Compound, Symmetry, System, experiment, Theory, Remark, Result
MgZnSnO4, "Imma, No. 74", -, -, rigid-ion Morse (force field), -, volume 11.4 Å³/atom
AlN, F-43m, -, band gap 5.34 eV (zincblende), PW91, -, calculated band gap 3.34 eV
PbSn3O8, "Cmmm, No. 65", "neutral oxygen-site vacancy (site 1 of 3), vs. pure elements, 24 atoms/cell", -, PBE+D3, doubtful: it includes the strain energy of another functional's geometry, formation energy 2.50 eV
MoSeTe, "P63mc, No. 186", -, -, LDA, -, hole mass (harmonic mean over directions) 0.968 m_e